Calculated properties

Ir3NpB2 [P6/mmm, #191] by DFT-r2SCAN -> on-site magnetic moment m_Np 3.64 Bohr magnetons, on-site magnetic moment m_Ir -0.03 Bohr magnetons
Fe2ZrO5 [Cmcm] by r2SCAN+U -> nearest-neighbour Fe–O distance 1.93 Å, nearest-neighbour Zr–O distance 2.02 Å
RhWTa6 [I4/mmm, #139] by DFT-r2SCAN -> L* value 81, CIELAB a* 2, b* coordinate in CIELAB colour space 3, CIELAB chroma C* 4
V3Bi2K3O12 [C2/c, #15] by r2SCAN shifted to the HSE06 gap -> n (λ = 589 nm, E at 48° to a) 2.04, b-axis refractive index at 589 nm 2.08, index of refraction at 589 nm for light polarized 25° from the c-axis 2.08